Calculated properties

Task: estimate the LAK result for tetragonal Cu₂InBS₄ (space group I4̄, no. 82) (remark: doubtful: it includes the strain energy of another functional's geometry).
Answer: alloy formation enthalpy from the I4̄2d parent compounds CuInS₂ and CuBS₂ 24.72 meV per atom